According to RPBE, a Si dangling bond (backed by three Si, a model of the Pb1 centre) near the interface of Si4O5N2/Si(001) (1.0 Å into the Si from interface 2, total charge 0, reaction: Si-F → bare Si + F in a nearby bond) (remark: one path at one site in one model; the bonds that change differ from those named; may include a change elsewhere in the stack; the end is hardly a minimum; the products have a lower arrangement; not checked against measurements) has an activation energy for the reverse reaction, Ea,r of 0.00 eV and a ΔE = E_final − E_initial of 2.20 eV.
According to LAK on r2SCAN geometries, an O atom (bonded to 2 In and 1 Ga; 3.74 Å from the defect) at interstitial H (charge -1; as a hydroxyl; nearest metals Ga at 2.3 Å, Ga at 2.5 Å, Ga at 2.5 Å, Ga at 2.6 Å and In at 3.0 Å) in amorphous InGaO_x (In/Ga = 1/2) (remark: such values missed their lab check; a learned potential made the glass; metals trap two of the electrons, and in HSE06 such forms are almost never as stable as charge +1; includes a lasting rearrangement of the glass) has a C_Q (e²qQ/h) of ¹⁷O of 5.31 MHz.
At the r2SCAN meta-GGA level, an O atom (bonded to 3 In and 1 Ga; 3.97 Å from the defect) at an O vacancy (charge 0; the missing O was bonded to 1 In and 2 Ga; nearest metals In at 1.7 Å, Ga at 1.8 Å, Ga at 2.6 Å, Ga at 3.1 Å and In at 3.8 Å) in a-InGaZnO (In:Ga:Zn = 3:2:1) (remark: such values missed their lab check; a learned potential made the glass) shows a C_Q (e²qQ/h) of ¹⁷O of -2.01 MHz and an electric field gradient asymmetry parameter of 0.40.
At the HSE06 hybrid DFT level, P on Si's site next to P on Si's site in HfSiO4 in I41/amd (charge +1, spin 1/2, about C1 symmetry, nucleus: O with 1 P at 1.61 Å and 2 Hf at 2.23 to 2.28 Å, 1.61 Å from the atom with the most spin) (remark: this charge is never the stable one) shows a ¹⁷O A-tensor eigenvalue of smallest magnitude of -12.4 MHz, an intermediate-magnitude principal value of the ¹⁷O hyperfine tensor of -12.7 MHz, a principal component of A(¹⁷O) with the largest absolute value of -24.4 MHz and a core spin-polarisation contribution to A_iso(¹⁷O) of 2.39 MHz.
At the LDA + Landauer transport level, Mn_Co at the Σ3 (112)[1-10] STGB in fluorite-type CoSi2 (0.96 solute atoms/nm²) (remark: the same calculation in r2SCAN missed its lab check on pure metals' clean boundaries; what a magnetic solute adds depends strongly on the functional; may not be converged) shows a specific resistance of the spin-up channel of 3.51 fΩ m² and a specific resistance for spin-down electrons of 3.39 fΩ m².
According to r2SCAN meta-GGA, an α-In2Se3-type monolayer of Al2Se2Te (Se-Al-Se-Al-Te from the bottom) (relaxed from a polar start, fourfold metal below and sixfold above) (remark: not checked against measurements) has a unit-cell parameter of 3.890 Å, a thickness between the outermost atomic planes of 6.33 Å, a height of the middle anion above the metals' mean of 0.382 Å, a vertical electric polarisation P_2D (upwards taken as positive) of -13.76 pC/m and an electrostatic potential jump across the slab, top minus bottom vacuum of -1.554 V.
According to RPBE//rev-vdW-DF2, W(C6H6)2(g) = W(s) + 2 C6H6(g) (remark: this method missed its lab check, putting depositions too far uphill) has a ΔE_elec of reaction of -2.88 eV, a ΔrG at 200 °C, pi = 1 bar for every gas of -3.61 eV, a ΔrG at 300 °C, pi = 1 bar for every gas of -3.77 eV and a ΔrG at 400 °C, pi = 1 bar for every gas of -3.92 eV.
According to r2SCAN+rVV10//rev-vdW-DF2, the reaction Si3H8* → SiH3SiH2* + SiH3* on Ru/Si-terminated CsCl-type RuSi(110) precovered with 6.2 CO per nm² (surface cell area 0.97 nm²) (remark: the same calculation in rev-vdW-DF2 missed its lab check on clean surfaces' barriers; the barrier may be too high, as the path starts above the reactants' lowest state; the saddle has no imaginary mode on a rigid slab; the surface itself rearranges) has an Ea,rev (from separately adsorbed products) of 2.40 eV and a transition-state energy relative to the gas-phase reactant of -0.36 eV.